Calculated properties

LiEu2 in I4/mmm, no. 139
functional: r2SCAN meta-GGA
absorptive part of the interband relative permittivity at 0.5 eV: 30
absorptive part of the interband relative permittivity at 0.75 eV: 29
absorptive part of the interband relative permittivity at 1 eV: 24
absorptive part of the interband relative permittivity at 1.25 eV: 18
absorptive part of the interband relative permittivity at 1.5 eV: 20
absorptive part of the interband relative permittivity at 2 eV: 14

LaMg2Pd2Ga2 in R-3m, no. 166
functional: r2SCAN meta-GGA
absorptive part of the interband relative permittivity at 0.5 eV: 104
absorptive part of the interband relative permittivity at 0.75 eV: 47
absorptive part of the interband relative permittivity at 1 eV: 30
absorptive part of the interband relative permittivity at 1.25 eV: 16
absorptive part of the interband relative permittivity at 1.5 eV: 9.3
absorptive part of the interband relative permittivity at 2 eV: 7.5

BaNiAs in P2_13, no. 198
functional: r2SCAN meta-GGA
absorptive part of the interband relative permittivity at 3 eV: 7.5
absorptive part of the interband relative permittivity at 5 eV: 6.6

Mg4RhPtIn2 in P-6m2
functional: r2SCAN meta-GGA
absorptive part of the interband relative permittivity at 3 eV: 9.1
absorptive part of the interband relative permittivity at 5 eV: 5.5

Sc4MnZn3 in P4/mmm, no. 123
functional: r2SCAN meta-GGA
absorptive part of the interband relative permittivity at 3 eV: 11
absorptive part of the interband relative permittivity at 5 eV: 8.0

Sc4ZrPd in P4/mmm
functional: r2SCAN meta-GGA
absorptive part of the interband relative permittivity at 3 eV: 9.7
absorptive part of the interband relative permittivity at 5 eV: 7.3

VNi4Pt in F-43m, no. 216
functional: r2SCAN meta-GGA
absorptive part of the interband relative permittivity at 3 eV: 16
absorptive part of the interband relative permittivity at 5 eV: 6.2

NiCuZnAl in F-43m, no. 216
functional: r2SCAN meta-GGA
absorptive part of the interband relative permittivity at 0.5 eV: 13
absorptive part of the interband relative permittivity at 0.75 eV: 5.0
absorptive part of the interband relative permittivity at 1 eV: 2.9
absorptive part of the interband relative permittivity at 1.25 eV: 1.9
absorptive part of the interband relative permittivity at 1.5 eV: 2.2
absorptive part of the interband relative permittivity at 2 eV: 5.2

Sn4BiSb3 in Pm-3m, no. 221
functional: r2SCAN+rVV10
absorptive part of the interband relative permittivity at 0.5 eV: 6.7
absorptive part of the interband relative permittivity at 0.75 eV: 27
absorptive part of the interband relative permittivity at 1 eV: 113
absorptive part of the interband relative permittivity at 1.25 eV: 57
absorptive part of the interband relative permittivity at 1.5 eV: 50
absorptive part of the interband relative permittivity at 2 eV: 19

La2Pd4CuGe3 in P-4m2, no. 115
functional: r2SCAN meta-GGA
absorptive part of the interband relative permittivity at 3 eV: 7.9
absorptive part of the interband relative permittivity at 5 eV: 6.8

ScO in P6_3/mmc, no. 194
functional: r2SCAN meta-GGA
absorptive part of the interband relative permittivity at 0.5 eV: 11
absorptive part of the interband relative permittivity at 0.75 eV: 7.0
absorptive part of the interband relative permittivity at 1 eV: 5.1
absorptive part of the interband relative permittivity at 1.25 eV: 4.6
absorptive part of the interband relative permittivity at 1.5 eV: 4.9
absorptive part of the interband relative permittivity at 2 eV: 5.3

RhPd2Cu in R3m, no. 160
functional: r2SCAN meta-GGA
absorptive part of the interband relative permittivity at 0.5 eV: 104
absorptive part of the interband relative permittivity at 0.75 eV: 73
absorptive part of the interband relative permittivity at 1 eV: 49
absorptive part of the interband relative permittivity at 1.25 eV: 38
absorptive part of the interband relative permittivity at 1.5 eV: 30
absorptive part of the interband relative permittivity at 2 eV: 22

AcPd2F8 in Immm, no. 71
functional: r2SCAN meta-GGA
absorptive part of the interband relative permittivity at 0.5 eV: 0.34
absorptive part of the interband relative permittivity at 0.75 eV: 0.97
absorptive part of the interband relative permittivity at 1 eV: 1.3
absorptive part of the interband relative permittivity at 1.25 eV: 2.2
absorptive part of the interband relative permittivity at 1.5 eV: 0.82
absorptive part of the interband relative permittivity at 2 eV: 0.24

Mg5InAl2 in I4/mcm, no. 140
functional: r2SCAN meta-GGA
absorptive part of the interband relative permittivity at 3 eV: 6.7
absorptive part of the interband relative permittivity at 5 eV: 1.4

LaSc2NiRh2Sn3 in Amm2, no. 38
functional: r2SCAN meta-GGA
absorptive part of the interband relative permittivity at 0.5 eV: 37
absorptive part of the interband relative permittivity at 0.75 eV: 17
absorptive part of the interband relative permittivity at 1 eV: 28
absorptive part of the interband relative permittivity at 1.25 eV: 29
absorptive part of the interband relative permittivity at 1.5 eV: 26
absorptive part of the interband relative permittivity at 2 eV: 22

Nb12InGa3 in Pmmm
functional: r2SCAN meta-GGA
absorptive part of the interband relative permittivity at 3 eV: 23
absorptive part of the interband relative permittivity at 5 eV: 10